Relaxed structures from a DFT study of a Ge dangling bond (backed by two Ge and one O) near the interface of HfO2 on Ge(001)

They can include metastable forms and reference structures, such as a clean host or a free molecule. Learned potentials proposed many of the starting structures, and made any amorphous part.

A reaction's end (FGe88H4Hf37O86, net moment 1 μB), relaxed in r2SCAN under constraints:
216
Lattice="11.3521 0 0 0 11.3521 0 -0.0988 -0.4446 27.7928" pbc="T T T"
Ge 11.134 8.632 0.371
Ge 0.331 2.398 0.484
F 1.773 7.109 0.537
Ge 5.873 7.92 0.516
Ge 5.086 3.205 0.629
Ge 3.267 4.997 0.557
Ge 8.136 5.481 0.551
Ge 2.626 0.024 0.659
Ge 8.808 11.23 0.684
Ge 9.819 6.966 1.694
Ge 7.086 9.761 1.726
Ge 4.209 1.352 1.934
Ge 1.461 4.078 1.889
Ge 4.189 6.842 1.907
Ge 6.912 4.034 2.033
Ge 1.285 9.82 1.956
Ge 10.08 1.357 2.079
Ge 11.303 5.569 3.142
Ge 2.788 8.37 3.237
Ge 8.494 8.391 3.247
Ge 5.665 11.199 3.205
Ge 2.781 2.672 3.418
Ge 8.495 2.72 3.357
Ge 5.649 5.576 3.437
Ge 0.027 11.229 3.5
Ge 1.366 6.95 4.647
Ge 7.077 1.236 4.698
Ge 9.93 4.203 4.707
Ge 4.236 9.803 4.675
Ge 4.213 4.124 4.783
Ge 7.09 7.024 4.767
Ge 9.879 9.784 4.756
Ge 1.43 1.308 4.89
Ge 5.675 2.694 6.127
Ge 2.785 5.572 6.122
Ge -0.017 8.365 6.116
Ge 11.323 2.775 6.186
Ge 8.522 5.611 6.161
Ge 5.657 8.438 6.157
Ge 2.882 11.218 6.199
Ge 8.482 11.224 6.155
Ge 7.083 4.151 7.533
Ge 4.205 6.996 7.537
Ge 1.401 9.788 7.543
Ge 4.298 1.313 7.609
Ge 9.891 1.323 7.564
Ge 1.413 4.193 7.598
Ge 9.939 7.008 7.609
Ge 7.088 9.841 7.597
Ge -0.017 -0.118 8.94
Ge 5.641 5.578 8.937
Ge 5.716 -0.092 9.03
Ge 2.861 2.768 8.986
Ge 8.509 2.779 8.979
Ge 0.008 5.605 9.023
Ge 2.801 8.393 8.984
Ge 8.536 8.462 9.021
Ge 1.406 1.315 10.315
Ge 7.065 7.012 10.335
Ge 7.137 1.362 10.426
Ge 4.251 4.212 10.444
Ge 9.957 4.171 10.41
Ge 4.243 9.816 10.353
Ge 1.38 7.04 10.478
Ge 9.964 9.884 10.488
Ge 2.83 -0.086 11.704
Ge 8.534 5.671 11.744
Ge 0.032 2.696 11.782
Ge 5.702 2.768 11.82
Ge 5.636 8.393 11.768
Ge 8.611 0.04 11.899
Ge 2.759 5.589 11.88
Ge 0.026 8.487 11.976
Ge 4.166 1.363 13.122
Ge 7.289 4.107 13.149
Ge 7.058 9.937 13.078
Ge 1.328 4.141 13.265
Ge 4.192 7.008 13.262
Ge 9.912 7.016 13.334
Ge 1.529 9.97 13.32
Ge 10.093 1.385 13.431
Ge 5.904 5.672 14.304
Ge 5.513 -0.134 14.439
Ge 10.841 5.114 14.516
Ge 8.219 8.393 14.533
Ge 2.696 2.608 14.622
Ge 9.139 3.322 14.613
O 6.792 7.255 14.717
Ge 3.198 8.785 14.659
Ge 0.407 0.192 14.886
O 4.385 10.065 15.274
H 6.294 0.554 15.573
O 1.63 1.418 15.586
O 3.833 3.227 15.749
H -0.056 5.391 15.935
O 5.865 5.269 16.038
O 8.726 3.064 16.326
O 3.007 5.796 16.282
O 2.562 8.542 16.258
O 8.052 8.86 16.258
O 11.019 10.826 16.276
O 8.475 5.987 16.686
Hf 6.608 7.165 16.859
O -0.057 7.965 17.055
O 4.991 8.139 17.192
O 4.304 0.65 17.425
Hf 4.036 4.505 17.367
Hf 1.823 6.952 17.424
O 8.049 0.59 17.531
O 5.787 3.093 17.517
Hf 7.502 4.221 17.468
Hf 4.062 9.869 17.594
O 2.099 10.659 17.607
Hf 2.369 1.278 17.936
O 2.308 3.331 17.905
O 0.257 5.681 17.908
Hf 0.268 9.771 17.985
Hf 6.192 1.199 18.056
Hf 8.126 9.909 18.124
Hf 9.827 6.782 18.2
O 6.126 10.358 18.188
O 5.817 5.696 18.366
O 7.641 7.779 18.534
Hf 9.699 1.613 18.585
O 0.458 1.32 18.651
O 9.896 10.918 18.691
O 2.826 5.663 18.817
O 1.881 8.363 18.897
O 8.006 2.774 19.006
O 10.445 3.552 18.956
O 8.286 5.308 18.972
O 9.929 8.657 19.049
Hf 0.975 4.234 19.151
O 4.016 9.917 19.619
O 2.814 1.096 19.91
Hf 6.768 6.498 19.939
O 5.766 0.976 19.967
O 4.212 3.723 19.956
O 0.58 10.306 20.038
O 10.197 6.172 20.119
O 7.847 10.235 20.155
Hf 9.096 4.154 20.467
O 5.968 8.214 20.546
O 10.032 1.455 20.661
Hf 2.422 9.136 20.73
Hf 9.785 10.005 20.734
Hf 5.81 10.276 20.711
O 1.193 2.927 20.75
Hf 3.385 5.434 20.803
Hf 0.868 0.917 20.887
O 1.276 5.429 20.894
Hf 4.402 2.074 20.993
O 7.826 5.518 21.349
O 3.327 7.385 21.278
O 5.338 5.801 21.469
O 10.464 4.381 21.944
Hf 10.896 6.639 21.934
O 9.417 8.378 21.862
O 8.085 3.119 22.033
O 0.803 8.294 21.988
O 4.127 9.582 22.068
O 1.916 10.837 22.084
O 10.738 10.963 22.292
O 5.319 0.358 22.354
Hf 5.09 7.783 22.409
O 8.133 0.287 22.525
O 3.108 1.776 22.509
Hf 0.97 3.937 22.522
O 3.008 4.437 22.549
O 5.297 3.116 22.625
Hf 9.441 1.715 22.714
O 6.666 9.289 22.74
Hf 6.722 4.534 22.751
O 0.285 1.931 23.028
Hf 3.531 -0.114 23.355
O 9.525 6.418 23.446
O 6.706 6.766 23.366
Hf 0.577 9.73 23.421
O 0.791 5.841 23.504
Hf 8.327 8.168 23.658
Hf 6.728 -0.173 23.862
Hf 3.723 3.25 24.008
O 4.524 7.502 24.341
O 2.445 9.64 24.25
O 9.553 3.377 24.442
O 10.314 8.927 24.419
O 1.611 3.619 24.56
O 9.654 0.931 24.681
O 7.311 4.655 24.661
O 4.793 4.755 24.776
O 4.9 10.488 24.753
O 2.836 1.346 24.89
O 7.011 1.554 24.922
O 7.999 9.893 24.885
Hf 0.833 1.649 25.035
O 0.386 -0.335 25.1
Hf 9.256 5.352 25.102
Hf 6.027 6.307 25.287
Hf 1.381 5.607 25.426
O 8.062 7.035 25.481
Hf 3.765 8.961 25.603
Hf 9.785 10.482 25.612
Hf 8.587 2.269 25.83
O 2.223 7.438 25.985
O 10.966 5.634 26.14
O 10.979 2.284 26.636
O 2.663 4.615 26.689
O 5.249 7.831 26.665
O 8.595 4.091 26.946
O 8.612 0.457 27.012
H 5.526 2.318 27.049
H 2.094 7.318 26.973
O 3.311 9.942 27.262
O 1.45 0.785 27.63
O 6.673 6.015 27.599
O 9.881 9.641 27.579

A reaction's end (FGe88H4Hf37O86, net moment 1 μB), relaxed in r2SCAN:
216
Lattice="11.3521 0 0 0 11.3521 0 -0.0988 -0.4446 27.7928" pbc="T T T"
Ge 0.318 2.389 0.447
Ge 8.073 5.48 0.519
Ge 5.823 7.941 0.496
Ge 2.648 0.025 0.616
Ge 3.32 4.896 0.6
Ge 10.942 8.894 0.565
Ge 8.662 0.026 0.72
Ge 5.156 3.172 0.659
H 1.241 6.889 1.647
Ge 9.682 7.033 1.618
Ge 7.018 9.794 1.736
Ge 1.487 3.989 1.894
Ge 4.147 6.864 1.906
Ge 4.183 1.359 1.957
Ge 1.325 9.903 2.022
Ge 10.051 1.426 2.086
Ge 6.923 4.068 2.084
Ge 0.349 6.02 2.619
Ge 5.652 11.234 3.236
Ge 2.812 8.425 3.318
Ge 8.438 8.431 3.256
Ge 8.526 2.793 3.417
Ge 5.611 5.609 3.443
Ge 2.765 2.658 3.477
Ge -0.01 11.282 3.516
Ge 7.074 1.276 4.709
Ge 1.352 6.987 4.673
Ge 4.251 9.865 4.72
Ge 4.198 4.144 4.799
Ge 9.941 4.25 4.788
Ge 7.058 7.05 4.778
Ge 9.854 9.81 4.756
Ge 1.398 1.315 4.94
Ge 5.666 2.722 6.141
Ge 2.759 5.583 6.132
Ge 11.303 8.39 6.124
Ge 11.314 2.797 6.235
Ge 8.5 5.655 6.188
Ge 5.644 8.465 6.182
Ge 2.862 11.235 6.239
Ge 8.465 11.25 6.163
Ge 4.182 7.016 7.543
Ge 4.286 1.341 7.625
Ge 9.87 1.332 7.589
Ge 1.405 4.215 7.627
Ge 7.068 4.17 7.552
Ge 9.918 7.042 7.631
Ge 1.383 9.795 7.562
Ge 7.079 9.866 7.613
Ge 5.623 5.605 8.948
Ge -0.026 -0.105 8.957
Ge 5.705 -0.067 9.039
Ge 2.856 2.795 9.005
Ge 8.498 2.801 8.993
Ge -0.005 5.633 9.035
Ge 2.786 8.406 8.999
Ge 8.526 8.495 9.041
Ge 1.401 1.334 10.321
Ge 7.055 7.038 10.34
Ge 7.126 1.381 10.435
Ge 9.951 4.192 10.417
Ge 4.234 9.835 10.357
Ge 4.243 4.234 10.46
Ge 1.37 7.058 10.493
Ge 9.957 9.904 10.508
Ge 2.825 -0.066 11.707
Ge 8.527 5.695 11.74
Ge 0.03 2.716 11.785
Ge 5.694 2.788 11.824
Ge 5.626 8.413 11.773
Ge 8.605 0.062 11.905
Ge 2.75 5.61 11.893
Ge 0.024 8.506 11.99
Ge 4.163 1.38 13.125
Ge 7.282 4.128 13.135
Ge 7.052 9.957 13.076
Ge 1.324 4.157 13.273
Ge 4.189 7.026 13.269
Ge 9.907 7.031 13.334
Ge 1.533 9.989 13.324
Ge 10.093 1.399 13.428
Ge 5.902 5.686 14.3
Ge 5.517 -0.11 14.443
Ge 10.831 5.129 14.517
Ge 8.216 8.407 14.52
Ge 2.693 2.623 14.624
Ge 9.13 3.339 14.589
O 6.791 7.269 14.703
Ge 3.209 8.81 14.66
Ge 0.41 0.208 14.887
O 4.396 10.085 15.273
H 6.305 0.583 15.565
O 1.626 1.436 15.576
O 3.843 3.23 15.74
H 11.294 5.399 15.935
O 5.876 5.276 16.027
O 2.576 8.55 16.25
O 8.063 8.873 16.238
O 8.704 3.071 16.286
O 3.038 5.799 16.272
O 11.027 10.836 16.272
O 8.492 5.994 16.661
Hf 6.623 7.171 16.852
O -0.019 7.968 17.041
O 5.008 8.149 17.185
O 4.328 0.666 17.442
Hf 4.052 4.502 17.369
Hf 1.86 6.958 17.418
O 8.075 0.595 17.521
O 5.795 3.102 17.506
Hf 7.511 4.23 17.456
Hf 4.09 9.879 17.617
O 2.125 10.671 17.591
O 2.318 3.332 17.905
O 0.296 5.678 17.871
Hf 2.401 1.283 17.964
Hf 0.302 9.773 17.976
Hf 6.224 1.217 18.072
Hf 8.142 9.917 18.106
Hf 9.863 6.767 18.178
O 6.151 10.376 18.16
O 5.853 5.7 18.353
O 7.664 7.787 18.513
Hf 9.72 1.606 18.581
O 0.478 1.293 18.663
O 9.917 10.908 18.687
O 2.854 5.66 18.809
O 10.471 3.55 18.903
O 1.93 8.374 18.883
O 8.014 2.773 18.971
O 8.324 5.309 18.95
O 9.963 8.636 19.027
Hf 0.991 4.248 19.154
O 4.049 9.929 19.635
O 2.831 1.093 19.926
Hf 6.808 6.509 19.927
O 5.794 0.977 19.977
O 4.228 3.703 19.952
O 0.603 10.286 20.025
O 10.257 6.149 20.087
O 7.876 10.225 20.142
Hf 9.14 4.14 20.442
O 5.997 8.221 20.532
O 10.026 1.526 20.64
O 1.194 2.919 20.748
Hf 2.441 9.135 20.74
Hf 9.807 9.936 20.707
Hf 5.847 10.288 20.742
Hf 3.418 5.42 20.8
Hf 0.862 0.912 20.87
O 1.312 5.421 20.889
Hf 4.423 2.066 21.022
O 7.887 5.53 21.32
O 3.343 7.375 21.271
O 5.38 5.797 21.43
O 9.396 8.338 21.837
O 10.488 4.382 21.927
Hf 10.903 6.621 21.937
O 8.101 3.119 21.992
O 0.783 8.312 21.989
O 4.123 9.567 22.079
O 1.908 10.845 22.079
O 10.712 -0.348 22.233
O 5.311 0.35 22.346
Hf 5.113 7.775 22.386
O 8.062 0.31 22.517
O 3.127 1.777 22.535
Hf 0.998 3.936 22.53
O 3.041 4.441 22.549
O 5.323 3.154 22.627
Hf 9.42 1.684 22.694
Hf 6.779 4.541 22.711
O 6.68 9.285 22.726
O 0.275 1.946 23.077
O 6.727 6.729 23.345
Hf 3.54 -0.132 23.382
Hf 0.553 9.775 23.407
O 0.766 5.813 23.483
O 9.529 6.421 23.454
Hf 8.322 8.162 23.663
Hf 6.685 -0.2 23.904
Hf 3.758 3.251 24.024
O 4.599 7.516 24.312
O 2.389 9.687 24.268
O 9.493 3.353 24.422
O 10.245 9.007 24.351
O 1.68 3.632 24.562
O 9.453 0.895 24.677
O 7.28 4.619 24.654
O 4.883 10.458 24.724
O 2.888 1.36 24.933
O 6.819 1.581 24.922
O 4.722 4.746 24.928
O 7.944 9.863 24.94
Hf 0.907 1.688 25.048
O 0.306 -0.26 25.06
Hf 9.27 5.338 25.099
Hf 6.014 6.298 25.279
Hf 1.397 5.653 25.438
O 8.056 7.006 25.488
Hf 3.617 8.802 25.606
Hf 9.737 10.507 25.616
Hf 8.416 2.298 25.76
O 2.34 7.314 25.805
O 10.939 5.626 26.142
O 11.013 2.307 26.61
O 5.252 7.841 26.646
F 0.184 8.299 26.777
O 8.547 4.084 26.945
O 2.478 4.633 26.853
O 8.497 0.547 27.028
H 5.586 2.28 27.079
O 3.326 9.904 27.273
O 1.434 0.757 27.613
O 6.609 6.009 27.608
O 9.777 9.798 27.683

A reaction's end (FGe88H4Hf37O86, net moment 1 μB), relaxed in r2SCAN:
216
Lattice="11.3521 0 0 0 11.3521 0 -0.0988 -0.4446 27.7928" pbc="T T T"
Ge 11.023 8.888 0.25
Ge 0.418 2.474 0.488
Ge 8.167 5.516 0.545
Ge 5.885 7.966 0.517
Ge 2.675 0.029 0.617
Ge 8.646 0.094 0.64
Ge 5.113 3.225 0.698
Ge 3.328 5.019 0.714
Ge 9.834 7.008 1.683
Ge 7.059 9.831 1.738
Ge 1.262 9.881 1.932
Ge 4.192 1.366 1.964
Ge 10.078 1.431 2.033
Ge 1.481 4.094 1.993
Ge 4.225 6.915 1.976
Ge 6.938 4.1 2.057
Ge 11.262 5.582 3.183
Ge 8.481 8.417 3.23
Ge 5.641 11.218 3.242
Ge 2.748 8.422 3.264
Ge 8.505 2.762 3.375
Ge 2.789 2.674 3.485
Ge 5.657 5.61 3.487
Ge -0.005 11.272 3.476
Ge 7.08 1.257 4.708
Ge 1.347 6.961 4.668
Ge 4.207 9.831 4.707
Ge 9.866 9.803 4.748
Ge 4.222 4.142 4.824
Ge 9.915 4.217 4.76
Ge 7.089 7.074 4.795
Ge 1.391 1.311 4.915
Ge 2.767 5.581 6.148
Ge 11.312 8.38 6.128
Ge 5.679 2.7 6.155
Ge 11.298 2.77 6.226
Ge 8.498 5.632 6.186
Ge 5.618 8.444 6.183
Ge 2.84 11.222 6.225
Ge 8.468 11.227 6.168
Ge 4.274 1.313 7.617
Ge 9.871 1.312 7.599
Ge 1.394 4.189 7.62
Ge 7.076 4.155 7.565
Ge 4.181 7 7.572
Ge 9.921 7.014 7.626
Ge 1.375 9.784 7.574
Ge 7.061 9.843 7.611
Ge 5.677 -0.1 9.043
Ge 11.31 -0.135 8.975
Ge 2.839 2.757 9.003
Ge 8.489 2.767 9.012
Ge -0.021 5.594 9.04
Ge 5.615 5.564 8.96
Ge 2.764 8.384 9.019
Ge 8.508 8.454 9.034
Ge 1.386 1.302 10.341
Ge 7.05 6.99 10.347
Ge 7.096 1.345 10.438
Ge 9.946 4.152 10.444
Ge 4.207 9.812 10.384
Ge 4.227 4.189 10.465
Ge 1.343 7.017 10.499
Ge 9.935 9.86 10.509
Ge 2.788 -0.098 11.754
Ge 0.019 2.667 11.826
Ge 5.674 2.746 11.849
Ge 8.512 5.643 11.768
Ge 5.61 8.365 11.766
Ge 8.564 0.012 11.894
Ge 2.726 5.558 11.889
Ge -0.018 8.444 11.995
Ge 7.036 9.892 13.074
Ge 4.148 1.344 13.176
Ge 7.272 4.073 13.174
Ge 4.175 6.964 13.246
Ge 1.312 4.129 13.315
Ge 1.472 9.918 13.344
Ge 10.031 1.335 13.43
Ge 9.881 6.976 13.367
Ge 5.873 5.628 14.318
Ge 5.498 -0.195 14.444
Ge 8.174 8.343 14.542
Ge 9.122 3.274 14.642
Ge 10.809 5.08 14.56
Ge 3.176 8.732 14.634
Ge 2.62 2.537 14.679
O 6.74 7.212 14.72
Ge 0.262 0.08 14.9
O 4.386 9.979 15.258
O 1.478 1.338 15.534
H 6.312 0.475 15.569
O 5.815 5.196 16.04
H 11.26 5.343 15.984
O 3.531 2.845 16.125
O 2.566 8.465 16.236
O 7.983 8.801 16.255
O 10.878 10.793 16.334
O 8.744 2.996 16.364
O 2.982 5.637 16.355
O 8.442 5.925 16.682
Hf 6.556 7.109 16.868
O -0.014 7.926 17.042
O 4.923 8.037 17.238
O 4.304 0.529 17.33
Hf 1.825 6.911 17.433
O 8.057 0.504 17.479
O 5.775 3.019 17.504
Hf 7.489 4.177 17.485
Hf 3.978 4.41 17.537
O 2.064 10.654 17.547
Hf 3.994 9.793 17.579
Hf 2.412 1.322 17.695
Hf 6.179 1.089 17.944
O 0.247 5.664 17.926
Hf 0.235 9.728 18.032
O 2.189 3.342 18.104
Hf 8.154 9.829 18.134
Hf 9.813 6.739 18.207
O 6.093 10.267 18.183
O 5.835 5.613 18.383
Hf 9.711 1.576 18.482
O 7.601 7.708 18.527
O 0.486 1.217 18.564
O 9.85 10.917 18.813
O 2.802 5.688 18.891
O 1.885 8.345 18.898
O 9.847 8.639 18.885
O 8.028 2.721 18.993
O 10.455 3.493 18.958
O 8.321 5.257 18.98
Hf 0.897 4.29 19.284
O 3.956 9.905 19.601
O 2.873 1.139 19.739
O 5.749 0.966 19.853
O 4.241 3.77 19.851
Hf 6.783 6.442 19.94
O 0.563 10.218 20.065
O 7.755 10.178 20.112
O 10.24 6.144 20.179
Hf 9.072 4.023 20.468
O 5.96 8.166 20.521
Hf 0.973 0.877 20.629
O 10.074 1.416 20.583
Hf 5.762 10.244 20.593
O 1.252 2.889 20.819
Hf 3.407 5.442 20.847
Hf 2.42 9.107 20.756
Hf 4.424 2.094 20.863
Hf 9.61 10.352 20.904
O 1.257 5.46 21.01
O 7.859 5.443 21.344
O 3.348 7.368 21.339
O 5.371 5.789 21.479
O 10.463 3.955 21.926
Hf 10.983 6.755 21.941
O 9.524 8.544 21.869
O 2.027 10.863 21.992
O 8.073 3.016 22.061
O 0.894 8.347 22.145
O 4.18 9.558 22.064
O 5.461 0.329 22.231
O 10.912 -0.106 22.316
O 8.387 0.134 22.289
Hf 5.169 7.77 22.409
O 3.234 1.759 22.461
O 5.356 3.157 22.465
O 3.061 4.396 22.534
Hf 1.031 3.899 22.612
Hf 9.686 1.84 22.726
O 6.755 9.246 22.719
Hf 6.78 4.507 22.76
Hf 3.671 -0.096 23.274
O 0.356 2.086 23.398
O 9.563 6.438 23.381
O 6.773 6.713 23.384
Hf 0.625 9.937 23.438
O 0.687 5.736 23.524
Hf 8.391 8.212 23.632
Hf 6.922 -0.12 23.702
Hf 3.908 3.2 23.96
O 4.602 7.516 24.349
O 2.466 9.896 24.34
O 9.545 3.38 24.448
O 10.309 9.114 24.354
O 9.128 0.933 24.555
O 5.05 10.462 24.642
O 6.621 1.684 24.706
O 1.901 3.698 24.672
O 7.384 4.546 24.723
O 4.89 4.746 24.774
O 3.14 1.404 24.902
O 7.965 9.876 24.895
O 0.236 -0.048 25.047
Hf 9.37 5.37 25.085
Hf 1.162 1.735 25.247
Hf 6.095 6.316 25.307
Hf 1.471 5.641 25.435
O 8.14 6.994 25.471
Hf 3.894 9.049 25.539
Hf 8.181 2.457 25.615
Hf 9.716 10.626 25.585
O 2.234 7.543 25.688
H 1.51 8.126 26.003
O 11.046 5.741 26.146
F 0.504 9.169 26.59
O 11.249 2.519 26.651
O 5.283 7.851 26.656
O 8.614 4.126 26.943
O 2.612 4.994 26.947
O 8.45 0.671 26.962
H 5.483 2.407 27.069
O 3.433 9.966 27.254
O 1.556 0.853 27.568
O 6.685 6.052 27.612
O 9.69 9.81 27.581

A reaction's end (FGe88H4Hf37O86, net moment 1 μB), relaxed in r2SCAN under constraints:
216
Lattice="11.3521 0 0 0 11.3521 0 -0.0988 -0.4446 27.7928" pbc="T T T"
Ge 0.272 2.361 0.472
Ge 5.806 7.895 0.521
Ge 10.947 8.563 0.458
Ge 8.066 5.429 0.554
Ge 2.552 11.328 0.605
Ge 5.011 3.15 0.661
Ge 3.234 4.958 0.684
Ge 8.707 11.135 0.714
Ge 9.688 6.889 1.792
Ge 6.963 9.739 1.772
Ge 1.371 4.029 1.936
Ge 1.2 9.787 1.937
Ge 4.092 1.307 1.951
Ge 6.84 4.002 2.043
Ge 4.151 6.839 1.967
Ge 10.021 1.288 2.068
Ge 11.219 5.524 3.202
Ge 5.57 11.187 3.237
Ge 8.443 2.679 3.348
Ge 2.716 8.372 3.266
Ge 8.39 8.373 3.291
Ge 2.705 2.641 3.458
Ge 5.598 5.549 3.474
Ge 11.333 11.202 3.516
Ge 7.018 1.217 4.705
Ge 9.85 4.154 4.739
Ge 1.305 6.93 4.667
Ge 4.163 9.796 4.709
Ge 4.153 4.1 4.806
Ge 7.016 7.005 4.813
Ge 9.821 9.762 4.766
Ge 1.359 1.278 4.925
Ge 5.633 2.681 6.142
Ge 2.734 5.563 6.14
Ge 11.282 8.352 6.132
Ge 11.261 2.751 6.215
Ge 8.465 5.591 6.184
Ge 5.584 8.425 6.186
Ge 2.819 11.204 6.232
Ge 8.431 11.213 6.163
Ge 4.25 1.303 7.618
Ge 9.835 1.306 7.591
Ge 7.036 4.137 7.558
Ge 1.359 4.181 7.604
Ge 4.146 6.988 7.566
Ge 9.894 6.99 7.617
Ge 1.347 9.773 7.569
Ge 7.036 9.834 7.602
Ge 5.67 -0.095 9.035
Ge 11.295 -0.125 8.961
Ge 2.82 2.77 8.984
Ge 8.47 2.774 9.006
Ge -0.029 5.598 9.033
Ge 5.599 5.575 8.95
Ge 2.755 8.393 9.015
Ge 8.5 8.46 9.012
Ge 1.377 1.321 10.319
Ge 7.037 7.017 10.324
Ge 7.084 1.357 10.431
Ge 4.206 4.209 10.447
Ge 9.935 4.169 10.431
Ge 4.206 9.827 10.376
Ge 1.34 7.03 10.492
Ge 9.926 9.871 10.491
Ge 2.805 -0.051 11.725
Ge 8.511 5.691 11.734
Ge 0.027 2.699 11.805
Ge 5.661 2.778 11.822
Ge 5.624 8.398 11.761
Ge 8.566 0.033 11.877
Ge 2.74 5.597 11.89
Ge -0.003 8.482 11.978
Ge 7.252 4.131 13.117
Ge 7.038 9.938 13.079
Ge 4.156 1.386 13.169
Ge 4.194 7.017 13.25
Ge 1.324 4.162 13.299
Ge 9.888 7.017 13.338
Ge 1.498 9.977 13.305
Ge 10.029 1.378 13.393
Ge 5.902 5.689 14.321
Ge 5.522 -0.122 14.459
Ge 10.798 5.104 14.515
Ge 8.209 8.404 14.537
Ge 9.087 3.323 14.561
Ge 3.227 8.834 14.6
Ge 2.638 2.586 14.685
O 6.779 7.268 14.731
Ge 0.3 0.164 14.839
O 4.402 10.074 15.28
O 1.478 1.414 15.516
H 6.327 0.562 15.577
H 11.255 5.356 15.939
O 5.886 5.24 16.04
O 3.562 2.862 16.135
O 2.591 8.503 16.166
O 8.644 3.069 16.254
O 3.092 5.683 16.316
O 8.062 8.87 16.257
O 10.932 10.826 16.255
O 8.511 5.999 16.667
Hf 6.619 7.166 16.877
O 0.077 8.002 17.062
O 5.009 8.151 17.215
Hf 1.959 6.966 17.382
O 4.389 0.594 17.474
O 8.121 0.567 17.528
O 5.785 3.083 17.542
Hf 7.509 4.231 17.469
Hf 4.036 4.445 17.536
O 2.137 10.756 17.453
Hf 4.031 9.839 17.688
Hf 2.488 1.4 17.759
O 0.359 5.707 17.777
Hf 0.361 9.836 17.914
Hf 6.27 1.188 18.08
O 2.239 3.415 18.117
Hf 9.918 6.748 18.131
Hf 8.187 9.902 18.138
O 6.21 10.35 18.29
O 5.891 5.698 18.38
O 7.681 7.784 18.522
O 0.531 1.25 18.607
Hf 9.756 1.605 18.578
O 2.24 8.485 18.749
O 9.967 10.909 18.75
O 10.489 3.557 18.845
O 8.03 2.762 18.947
O 2.892 5.746 18.862
O 8.369 5.301 18.959
O 9.99 8.608 18.983
Hf 0.91 4.402 19.245
O 4.107 10.039 19.693
O 2.888 1.199 19.797
O 4.296 3.768 19.91
Hf 6.864 6.522 19.946
O 0.72 10.233 19.945
O 5.867 1.019 20
O 10.408 6.081 20.017
O 7.982 10.199 20.199
Hf 9.176 4.093 20.436
O 10.056 1.687 20.623
O 6.04 8.237 20.56
Hf 0.96 0.952 20.678
Hf 2.529 9.161 20.706
Hf 9.919 9.83 20.685
O 1.209 2.964 20.765
Hf 3.462 5.457 20.83
Hf 5.946 10.316 20.755
Hf 4.458 2.108 20.966
O 1.367 5.493 20.968
O 7.969 5.548 21.324
O 3.391 7.404 21.298
O 5.433 5.816 21.444
O 9.398 8.247 21.807
O 10.532 4.409 21.921
Hf 10.912 6.618 21.937
O 0.763 8.36 21.89
O 8.146 3.131 22.006
O 2 10.891 21.98
O 10.779 -0.281 22.103
O 4.196 9.592 22.096
O 5.396 0.373 22.381
Hf 5.161 7.804 22.411
O 8.102 0.361 22.533
O 3.176 1.797 22.48
O 5.369 3.183 22.611
Hf 1.039 3.957 22.558
O 3.082 4.446 22.555
Hf 9.503 1.7 22.713
Hf 6.834 4.557 22.697
O 6.741 9.292 22.774
O 0.3 2.061 23.176
Hf 3.61 -0.082 23.319
Hf 0.634 9.859 23.308
O 6.73 6.763 23.377
O 0.803 5.86 23.489
O 9.559 6.383 23.494
Hf 8.374 8.15 23.689
Hf 6.832 -0.192 23.945
Hf 3.823 3.261 24.016
O 10.356 9.008 24.235
O 2.47 9.72 24.208
O 4.521 7.481 24.334
O 9.464 3.321 24.444
O 1.752 3.706 24.629
O 7.256 4.657 24.64
O 9.519 0.807 24.675
O 4.946 10.47 24.747
O 0.405 -0.132 24.844
O 2.993 1.419 24.899
O 4.711 4.742 24.993
O 8.081 9.828 24.954
O 6.92 1.517 25.073
Hf 0.989 1.736 25.087
Hf 9.226 5.299 25.126
Hf 6.01 6.287 25.295
Hf 1.387 5.681 25.43
O 8.068 6.992 25.509
Hf 3.787 8.986 25.556
Hf 9.95 10.401 25.659
Hf 8.585 2.167 25.848
O 2.073 7.597 25.845
O 10.961 5.648 26.117
H 1.357 8.232 26.076
F 0.357 9.475 26.497
O 10.972 2.289 26.618
O 5.2 7.809 26.671
O 2.49 4.953 26.94
O 8.562 4.053 26.959
O 8.712 0.369 27.053
H 5.401 2.318 27.051
O 3.334 9.952 27.239
O 1.437 0.802 27.576
O 6.625 5.998 27.616
O 9.585 9.383 27.684
